First-principles data

crystal  symmetry  theory  result
CoP₂RhSr  I4̄m2, tetragonal  r2SCAN  electrons per atom (filled shells, Co 3d) 7.9; band centre from the Fermi level (filled shells, Co 3d) -2.41 eV; electrons per atom (filled shells, Rh 4d) 8.4; band centre from the Fermi level (filled shells, Rh 4d) -3.85 eV; electrons per atom (filled shells, P 3p) 3.9; band centre from the Fermi level (filled shells, P 3p) -4.38 eV
BBr₂H₂N  Cmc2₁, orthorhombic  r²SCAN+rVV10  electrons per atom (filled shells, B 2p) 1.4; band centre from the valence band top (filled shells, B 2p) -4.55 eV; electrons per atom (filled shells, N 2p) 4.1; band centre from the valence band top (filled shells, N 2p) -6.95 eV; electrons per atom (filled shells, H 1s) 0.4; band centre from the valence band top (filled shells, H 1s) -7.09 eV
CuNi₈Sc₃  R3m, rhombohedral  r2SCAN  electrons per atom (filled shells, Sc 3d) 2.0; band centre from the Fermi level (filled shells, Sc 3d) -2.40 eV; electrons per atom (filled shells, Ni 3d) 8.9; band centre from the Fermi level (filled shells, Ni 3d) -2.01 eV; electrons per atom (filled shells, Cu 3d) 9.7; band centre from the Fermi level (filled shells, Cu 3d) -2.72 eV
Au₆MgPd  Fmmm, orthorhombic  r2SCAN  electrons per atom (filled shells, Pd 4d) 9.5; band centre from the Fermi level (filled shells, Pd 4d) -2.41 eV; electrons per atom (filled shells, Au 5d) 9.8; band centre from the Fermi level (filled shells, Au 5d) -4.47 eV
ScRhF6  R-3  r2SCAN  electrons per atom (filled shells, Sc 3d) 1.0; band centre from the valence band top (filled shells, Sc 3d) -4.85 eV; electrons per atom (filled shells, Rh 4d) 7.0; band centre from the valence band top (filled shells, Rh 4d) -1.74 eV; electrons per atom (filled shells, F 2p) 5.6; band centre from the valence band top (filled shells, F 2p) -4.24 eV
AsSc₅Se₅  C2/m, monoclinic  r2SCAN  electrons per atom (filled shells, Sc 3d) 1.8; electrons per atom (filled shells, As 4s) 1.6; band centre from the Fermi level (filled shells, As 4s) -11.72 eV; electrons per atom (filled shells, As 4p) 4.1; band centre from the Fermi level (filled shells, As 4p) -3.52 eV; electrons per atom (filled shells, Se 4p) 4.8
BrK₃Mo₂O₇  P6₃/mmc, hexagonal  r2SCAN  electrons per atom (filled shells, K 3p) 6.0; band centre from the valence band top (filled shells, K 3p) -11.47 eV; electrons per atom (filled shells, Mo 4d) 3.5; band centre from the valence band top (filled shells, Mo 4d) -4.04 eV; electrons per atom (filled shells, O 2p) 4.8; band centre from the valence band top (filled shells, O 2p) -2.42 eV
Ba2CuReO6  R-3m  r2SCAN  electrons per atom (filled shells, Ba 5p) 5.9; band centre from the valence band top (filled shells, Ba 5p) -12.42 eV; electrons per atom (filled shells, Cu 3d) 9.6; band centre from the valence band top (filled shells, Cu 3d) -1.21 eV; electrons per atom (filled shells, Re 5d) 3.9; band centre from the valence band top (filled shells, Re 5d) -6.37 eV
Rh5Pt4  I4/mmm  r2SCAN  electrons per atom (filled shells, Rh 4d) 8.2; band centre from the Fermi level (filled shells, Rh 4d) -2.95 eV; electrons per atom (filled shells, Pt 5d) 8.8; band centre from the Fermi level (filled shells, Pt 5d) -3.88 eV
AlCa₂  C2/m, monoclinic  r2SCAN  electrons per atom (filled shells, Al 3p) 3.2; band centre from the Fermi level (filled shells, Al 3p) -1.60 eV
Fe4As3  C2/m  r2SCAN  electrons per atom (filled shells, Fe 3d) 6.7; band centre from the Fermi level (filled shells, Fe 3d) -2.98 eV; electrons per atom (filled shells, As 4s) 1.7; band centre from the Fermi level (filled shells, As 4s) -11.93 eV; electrons per atom (filled shells, As 4p) 3.8; band centre from the Fermi level (filled shells, As 4p) -4.30 eV
Ca₂Ge₃Ir₄Ni  P4̄m2, tetragonal  r2SCAN  electrons per atom (filled shells, Ni 3d) 8.8; band centre from the Fermi level (filled shells, Ni 3d) -1.83 eV; electrons per atom (filled shells, Ir 5d) 8.2; band centre from the Fermi level (filled shells, Ir 5d) -2.90 eV; electrons per atom (filled shells, Ge 4s) 1.5; band centre from the Fermi level (filled shells, Ge 4s) -9.59 eV
N₄ScYZr₂  Imma, orthorhombic  r2SCAN  electrons per atom (filled shells, N 2p) 4.2; band centre from the Fermi level (filled shells, N 2p) -4.54 eV
ErGe₂Ni₂  I4/mmm, tetragonal  r2SCAN  electrons per atom (filled shells, Ge 4p) 3.1; band centre from the Fermi level (filled shells, Ge 4p) -3.73 eV
Ba₂Ga₃InSn₄  P4̄m2, tetragonal  r2SCAN  electrons per atom (filled shells, Ga 4s) 1.3; band centre from the Fermi level (filled shells, Ga 4s) -6.36 eV; electrons per atom (filled shells, Ga 4p) 2.2; band centre from the Fermi level (filled shells, Ga 4p) -3.55 eV; electrons per atom (filled shells, Sn 5s) 1.4; band centre from the Fermi level (filled shells, Sn 5s) -7.45 eV
Cl₂ITi  P1̄, triclinic  r²SCAN+U+rVV10  electrons per atom (filled shells, Ti 3d) 2.5; band centre from the valence band top (filled shells, Ti 3d) -2.18 eV; electrons per atom (filled shells, I 5p) 5.3; band centre from the valence band top (filled shells, I 5p) -1.65 eV; electrons per atom (filled shells, Cl 3p) 5.4; band centre from the valence band top (filled shells, Cl 3p) -3.42 eV
F₆Fr₂GaTl  Fm3̄m, cubic  r2SCAN  electrons per atom (filled shells, Ga 4p) 0.6; band centre from the valence band top (filled shells, Ga 4p) -3.92 eV; electrons per atom (filled shells, F 2p) 5.7; band centre from the valence band top (filled shells, F 2p) -2.30 eV
CuRh₃Sb₄Sr₂  P4̄m2, tetragonal  r2SCAN  electrons per atom (filled shells, Rh 4d) 8.6; band centre from the Fermi level (filled shells, Rh 4d) -2.46 eV; electrons per atom (filled shells, Cu 3d) 9.8; band centre from the Fermi level (filled shells, Cu 3d) -3.14 eV; electrons per atom (filled shells, Sb 5s) 1.6; band centre from the Fermi level (filled shells, Sb 5s) -9.96 eV
AlCuGaZr  Pmmm, orthorhombic  r2SCAN  electrons per atom (filled shells, Ga 4p) 2.3; band centre from the Fermi level (filled shells, Ga 4p) -3.14 eV; electrons per atom (filled shells, Al 3p) 2.1; band centre from the Fermi level (filled shells, Al 3p) -3.32 eV
F₆GeHg  R3̄, rhombohedral  r2SCAN  electrons per atom (filled shells, Hg 5d) 9.9; band centre from the valence band top (filled shells, Hg 5d) -2.99 eV; electrons per atom (filled shells, Ge 4s) 0.5; band centre from the valence band top (filled shells, Ge 4s) -7.15 eV; electrons per atom (filled shells, Ge 4p) 0.7; band centre from the valence band top (filled shells, Ge 4p) -4.11 eV
In₇Mg₄Sn  P1̄, triclinic  r2SCAN  electrons per atom (filled shells, Sn 5p) 2.7; band centre from the Fermi level (filled shells, Sn 5p) -3.23 eV
K₄Pu₃Se₈Zr  R3̄m, rhombohedral  r²SCAN+rVV10  electrons per atom (filled shells, Se 4p) 4.7; band centre from the Fermi level (filled shells, Se 4p) -3.49 eV
Ga₅Mg₂Zn₄  Immm, orthorhombic  r2SCAN  electrons per atom (filled shells, Zn 3d) 10; band centre from the Fermi level (filled shells, Zn 3d) -7.90 eV; electrons per atom (filled shells, Ga 4s) 1.3; band centre from the Fermi level (filled shells, Ga 4s) -6.36 eV; electrons per atom (filled shells, Ga 4p) 2.6; band centre from the Fermi level (filled shells, Ga 4p) -4.12 eV
Rh₅UZn₂  I4/mmm, tetragonal  r2SCAN  electrons per atom (filled shells, U 6d) 3.2; band centre from the Fermi level (filled shells, U 6d) -3.52 eV; electrons per atom (filled shells, U 5f) 2.8; band centre from the Fermi level (filled shells, U 5f) -1.94 eV; electrons per atom (filled shells, Rh 4d) 8.3; band centre from the Fermi level (filled shells, Rh 4d) -2.76 eV
AuZn  I41/amd  r2SCAN  electrons per atom (filled shells, Au 5d) 9.8; band centre from the Fermi level (filled shells, Au 5d) -5.11 eV; electrons per atom (filled shells, Zn 3d) 10; band centre from the Fermi level (filled shells, Zn 3d) -7.82 eV
YCuAg  C2/m  r2SCAN  electrons per atom (filled shells, Y 4d) 2.2; band centre from the Fermi level (filled shells, Y 4d) -2.20 eV; electrons per atom (filled shells, Cu 3d) 9.7; band centre from the Fermi level (filled shells, Cu 3d) -3.25 eV; electrons per atom (filled shells, Ag 4d) 9.8; band centre from the Fermi level (filled shells, Ag 4d) -5.25 eV
ThCrB4  Pbam  r2SCAN  electrons per atom (filled shells, B 2p) 2.4; band centre from the Fermi level (filled shells, B 2p) -4.31 eV
Li3AlH6  R-3  r2SCAN  electrons per atom (filled shells, Al 3p) 2.1; band centre from the valence band top (filled shells, Al 3p) -3.32 eV; electrons per atom (filled shells, H 1s) 1.4; band centre from the valence band top (filled shells, H 1s) -2.54 eV
FeNi2  Pnma  r2SCAN  electrons per atom (filled shells, Fe 3d) 6.6; band centre from the Fermi level (filled shells, Fe 3d) -3.58 eV; electrons per atom (filled shells, Ni 3d) 8.8; band centre from the Fermi level (filled shells, Ni 3d) -2.49 eV
La4MgGe2  Cc  r2SCAN  electrons per atom (filled shells, Ge 4p) 3.0; band centre from the Fermi level (filled shells, Ge 4p) -1.78 eV
Pd7AgSb2  I4/mmm  r2SCAN  electrons per atom (filled shells, Pd 4d) 9.4; band centre from the Fermi level (filled shells, Pd 4d) -2.82 eV; electrons per atom (filled shells, Ag 4d) 9.8; band centre from the Fermi level (filled shells, Ag 4d) -4.20 eV; electrons per atom (filled shells, Sb 5s) 1.6; band centre from the Fermi level (filled shells, Sb 5s) -10.25 eV
Ti8NbMo2  C2/m  r2SCAN  electrons per atom (filled shells, Ti 3d) 2.9; band centre from the Fermi level (filled shells, Ti 3d) -1.24 eV; electrons per atom (filled shells, Nb 4d) 4.6; band centre from the Fermi level (filled shells, Nb 4d) -1.45 eV; electrons per atom (filled shells, Mo 4d) 5.6; band centre from the Fermi level (filled shells, Mo 4d) -1.71 eV